Calculated properties

BiAsO4 (P21/c), (001) surface, ending in O over 2 O / DFT-r2SCAN / filled surface states above valence top 0.30 eV / tensile surface stress averaged over directions 1.0 N/m
orthorhombic BaF2 (Pnma), (011) surface, ending in F over F and Ba / DFT-r2SCAN / filled surface states above valence top 0.31 eV / tensile surface stress averaged over directions -0.2 N/m
tetragonal LaOF (P4/nmm), (100) surface, ending in half a plane of LaOF over LaOF / DFT-r2SCAN / filled surface states above valence top 0.13 eV / empty surface states below conduction bottom 0.48 eV / tensile surface stress averaged over directions 1.0 N/m
calcium metastannate (Pnma, No. 62), (001) face, terminated by 2 O over O / DFT-r2SCAN / filled surface states above valence top 0.40 eV / empty surface states below conduction bottom 0.61 eV / tensile surface stress averaged over directions 2.7 N/m
boron nitride (F-43m, No. 216), (110) face, terminated by BN over BN / DFT-r2SCAN / filled surface states above valence top 0.31 eV / empty surface states below conduction bottom 1.57 eV / tensile surface stress averaged over directions 0.5 N/m
magnesium iron vanadium oxide (Mg3Fe4V6O24) (P-1, No. 2), (021) face, terminated by a half layer of O over O, O, O, O, a half layer of O and O / r2SCAN+U / filled surface states above valence top 0.37 eV / tensile surface stress averaged over directions 1.3 N/m
nickel(II) metavanadate (C2/c, No. 15), (100) face, terminated by 2 O over V and O / r2SCAN+U / filled surface states above valence top 0.78 eV / tensile surface stress averaged over directions 0.4 N/m
yttrium oxide fluoride (P2_1/c, No. 14), (100) face, terminated by F over Y / DFT-r2SCAN / filled surface states above valence top 0.14 eV / empty surface states below conduction bottom 0.43 eV / tensile surface stress averaged over directions 0.1 N/m
ordered K1.5Na0.5SO4 (P-3m1, No. 164), (11-20) face, terminated by 2 O over K3NaS2O4 / DFT-r2SCAN / filled surface states above valence top 0.40 eV / empty surface states below conduction bottom 0.59 eV / tensile surface stress averaged over directions 0.1 N/m
hydrazinium nickel sulfate (P-1, No. 2), (100) face, terminated by O (out of SO2) over H, SO (out of SO2) and O / r2SCAN+U+rVV10 / filled surface states above valence top 0.47 eV / empty surface states below conduction bottom 0.86 eV / tensile surface stress averaged over directions 0.6 N/m
barium yttrium oxide (Ba2Y2O5) (C2/m, No. 12), (010) face, terminated by Ba2Y2O5 over Ba2Y2O5 / DFT-r2SCAN / filled surface states above valence top 0.16 eV / empty surface states below conduction bottom 0.31 eV / tensile surface stress averaged over directions 1.2 N/m
CaSi2B2O8 (P-1, No. 2), (001) face, terminated by O over O and O / DFT-r2SCAN / filled surface states above valence top 0.18 eV / empty surface states below conduction bottom 1.94 eV / tensile surface stress averaged over directions 3.3 N/m